- amorphous In-Ga-O with In:Ga = 1:2, O atom (bonded to 1 In and 2 Ga; 3.64 Å from the defect) at an O vacancy (charge 0; the missing O was bonded to 2 In and 2 Ga; nearest metals In at 1.8 Å, Ga at 2.1 Å, Ga at 2.1 Å, In at 2.6 Å and Ga at 3.3 Å): HSE06 on r2SCAN geometries (remark: such values missed their lab check; a learned potential made the glass) quadrupole coupling C_Q of ¹⁷O 7.02 MHz
- amorphous InGaZnO4 (cooled at 3 K/ps), O atom (bonded to 2 Ga and 1 Zn; 3.18 Å from the defect) at an O vacancy with one H 4.4 Å away (charge +1; as H on metal; the missing O was bonded to 2 Ga and 1 Zn; the metals nearest to the vacant site are Ga at 1.8 Å, Ga at 2.0 Å, Zn at 2.7 Å, Zn at 2.9 Å and Zn at 3.2 Å): r2SCAN (remark: such values missed their lab check; a learned potential made the glass) quadrupole coupling C_Q of ¹⁷O 4.58 MHz, field-gradient asymmetry η 0.60
- amorphous In-Zn-O with In:Zn = 5:1, O atom (bonded to 4 In; 2.81 Å from the defect) at interstitial H (charge -1; as H on metal; nearest metals In at 1.8 Å, In at 2.3 Å, In at 2.4 Å, In at 3.6 Å and In at 3.7 Å): r2SCAN (remark: such values missed their lab check; a learned potential made the glass; usually not the lowest form at this charge; includes a lasting rearrangement of the glass) quadrupole coupling C_Q of ¹⁷O 1.84 MHz, field-gradient asymmetry η 0.89
- amorphous oxide with a metal composition of In:Ga:Zn = 2:1:1, O atom (bonded to 3 In and 1 Zn; 3.97 Å from the defect) at an O vacancy with one H 2.3 Å away (charge -1; as H on metal; the missing O was bonded to 1 In, 1 Ga and 1 Zn; the metals nearest to the vacant site are Ga at 1.6 Å, In at 1.8 Å, Zn at 2.6 Å, Zn at 2.9 Å and Ga at 3.4 Å): LAK on r2SCAN geometries (remark: such values missed their lab check; a learned potential made the glass; metals trap two of the electrons, and in HSE06 such forms are almost never as stable as charge +1) quadrupole coupling C_Q of ¹⁷O -1.55 MHz
- amorphous oxide with a metal composition of In:Ga:Zn = 2:3:1, O atom (bonded to 2 In and 1 Zn; 3.65 Å from the defect) at interstitial H (charge -1; as H on metal; nearest metals In at 1.9 Å, In at 2.0 Å, Ga at 2.7 Å, In at 3.1 Å and Zn at 3.2 Å): HSE06 on r2SCAN geometries (remark: such values missed their lab check; a learned potential made the glass; usually not the lowest form at this charge; includes a lasting rearrangement of the glass) quadrupole coupling C_Q of ¹⁷O 3.42 MHz
- Ga2O3 in the amorphous phase, O atom (bonded to 3 Ga; 3.01 Å from the defect) at an O vacancy (charge 0; the missing O was bonded to 3 Ga; nearest metals Ga at 1.4 Å, Ga at 1.5 Å, Ga at 2.8 Å, Ga at 3.2 Å and Ga at 3.3 Å): r2SCAN (remark: such values missed their lab check; a learned potential made the glass) quadrupole coupling C_Q of ¹⁷O 4.38 MHz, field-gradient asymmetry η 0.52
- amorphous In-Zn-O with In:Zn = 2:1, O atom (bonded to 2 In and 2 Zn; 3.80 Å from the defect) at interstitial H (charge -1; as a hydroxyl; nearest metals Zn at 2.1 Å, Zn at 2.4 Å, In at 2.7 Å, In at 2.8 Å and In at 2.9 Å): HSE06 on r2SCAN geometries (remark: such values missed their lab check; a learned potential made the glass; it may ionize in a larger cell; metals trap two of the electrons, and in HSE06 such forms are almost never as stable as charge +1) quadrupole coupling C_Q of ¹⁷O 2.13 MHz
- amorphous In-Ga oxide (In:Ga = 2:1), O atom (neighbours Ga at 1.92 Å (which has 6 O), Ga at 1.97 Å (5 O), In at 2.06 Å (5 O); 2.52 Å from the defect) at an O vacancy (charge 0; the missing O was bonded to 2 In and 1 Ga; nearest metals Ga at 1.5 Å, In at 1.9 Å, In at 2.4 Å, In at 3.2 Å and Ga at 3.3 Å): r2SCAN (remark: such values missed their lab check; a learned potential made the glass) quadrupole coupling C_Q of ¹⁷O 4.03 MHz, field-gradient asymmetry η 0.45